Simulation summary

Calculations on the aqueous [FeCl6]³⁻ ion (high-spin octahedral, S = 5/2) with ωB97M-V/SMD//B3LYP-D4 with no outer waters yield a WBI(Fe–Cl) of 0.33.